| formula | symmetry | case | functional | remark | enthalpy of formation [eV per atom] |
|---|---|---|---|---|---|
| monoclinic Sr2Ag2SeTeF2 | Cm, No. 8 | - | OFR2 | doubtful: it includes the strain energy of another functional's geometry | -2.03 |
| cubic Cr2As | Fm-3m, No. 225 | - | PET-OMat-S (machine-learned potential) | not the ground state | 0.24 |
| monoclinic ordered Mg0.2Cd0.4Zn0.4O | Cc, No. 9 | - | HSE06 | - | -1.56 |
| simple cubic barium bismuthate | - | - | RPA@r2SCAN | - | -1.96 |
| rhombohedral Hg3Mn4S3Te4 | R3m, No. 160 | - | PBEsol | - | -0.08 |
| Sc6SnGeSe4 | C2/m | - | r²SCAN | - | -1.50 |
| tetragonal CrPd9Ag2 | P4/mmm, No. 123 | spin-polarized, FM | TPSS | doubtful: it includes the strain energy of another functional's geometry | -0.04 |
| tetragonal xenon dichloride (XeCl2) | I4/mmm, No. 139 | - | r2SCAN+D4 | - | -0.07 |